Calculated properties

HSE06 ΔSCF on r²SCAN+rVV10 geometries predicts that a surface Hf atom (bonded to 6 O, and to Cl of the adsorbate; 3.1 Å below the adsorbate-free surface's top heavy atom) beside intact adsorbed HfCl4 on a-HfO₂ functionalized with OH at 6.7 groups/nm² (at a coverage of 0.84/nm²) (remark: its lab check passed, but had no case like this; one small patch, and a learned potential made the glass; its calibration, in a metal, may not carry over; less sure for a transition metal in a compound) has a Hf 4f7/2 BE (vs. E_vac of the adsorbate-free surface, one-point calibration to experiment) of 21.09 eV.